Calculated properties

r2SCAN+U run on alpha-NaVO3 in C2/c, neutral V vacancy, V-rich finished: ΔE_f = 10.57 eV
r2SCAN run on double perovskite Ba₂NiOsO₆, point defect V(O) (q = 0), μ_O at the O-rich limit finished: ΔE_f = 3.42 eV
r2SCAN run on X2 phase yttrium orthosilicate, point defect V(O) (q = 0), μ_O at the O-rich limit finished: ΔE_f = 6.22 eV
r2SCAN run on bismuth titanium niobate in P2₁, monoclinic, point defect V(O) (q = 0), μ_O at the O-rich limit finished: ΔE_f = 3.84 eV
r2SCAN run on Cu₂InBS₄ in I-4, tetragonal, point defect V(S) (q = 0), μ_S at the S-rich limit finished: ΔE_f = 2.26 eV
r2SCAN run on Ra₄Sn₄O₁₁ in Amm2, orthorhombic, point defect V(O) (q = 0), μ_O at the O-rich limit finished: ΔE_f = 2.92 eV
r2SCAN run on RbInTe₂ in I4/mcm, tetragonal, point defect V(In) (q = 0), μ_In at the In-rich limit finished: ΔE_f = 3.38 eV
r2SCAN run on InGa7As8 in F-43m, neutral Ga vacancy, Ga-rich finished: ΔE_f = 3.50 eV
r2SCAN run on La₃Rh₂ in R-3, rhombohedral, point defect V(Rh) (q = 0), μ_Rh at the Rh-rich limit finished: ΔE_f = 1.72 eV
r2SCAN+rVV10 run on K₃SbTe₃ in P2₁3, cubic, point defect V(K) (q = 0), μ_K at the K-rich limit finished: ΔE_f = 3.32 eV
r2SCAN run on NiAs-type PtSn in P63/mmc, neutral Sn vacancy, Sn-rich finished: ΔE_f = 2.41 eV
r2SCAN+rVV10 run on Ag₂BiCuSe₄ in I-42m, tetragonal, point defect V(Ag) (q = 0), μ_Ag at the Ag-rich limit finished: ΔE_f = 0.74 eV
r2SCAN run on CaMg₃Si₄O₁₂ in C2, monoclinic, point defect V(Si) (q = 0), μ_Si at the Si-rich limit finished: ΔE_f = 12.75 eV
r2SCAN run on SrRhPb in C2/m, monoclinic, point defect V(Sr) (q = 0), μ_Sr at the Sr-rich limit finished: ΔE_f = 3.10 eV
r2SCAN+rVV10 run on La3MnN5 in I4/mcm, neutral N vacancy, N-rich finished: ΔE_f = 0.08 eV
r2SCAN run on β-gallium oxide in C2/m, monoclinic, point defect V(Ga) (q = 0), μ_Ga at the Ga-rich limit finished: ΔE_f = 9.55 eV
r2SCAN+rVV10 run on TlAgTe in Pnma, orthorhombic, point defect V(Tl) (q = 0), μ_Tl at the Tl-rich limit finished: ΔE_f = 1.01 eV
r2SCAN run on ScRh₂Si in Cmcm, orthorhombic, point defect V(Rh) (q = 0), μ_Rh at the Rh-rich limit finished: ΔE_f = 2.19 eV
r2SCAN run on Ca₃CoC₄ in C2/m, monoclinic, point defect V(C) (q = 0), μ_C at the C-rich limit finished: ΔE_f = 1.56 eV
r2SCAN+U run on MgMnTi₂O₆ in R3, rhombohedral, point defect V(O) (q = 0), μ_O at the O-rich limit finished: ΔE_f = 6.19 eV
r2SCAN+rVV10 run on Pb₂Ti₃O₈ in C2/m, monoclinic, point defect V(O) (q = 0), μ_O at the O-rich limit finished: ΔE_f = 4.95 eV
r2SCAN run on BaHf(BO3)2 in R-3c, neutral O vacancy, O-rich finished: ΔE_f = 6.56 eV
r2SCAN run on CuIn₃P₂Te₂ in Cmm2, orthorhombic, point defect V(Cu) (q = 0), μ_Cu at the Cu-rich limit finished: ΔE_f = 0.94 eV
r2SCAN run on Sr₂ScSbO₆ in P2₁/c, monoclinic, point defect V(O) (q = 0), μ_O at the O-rich limit finished: ΔE_f = 4.61 eV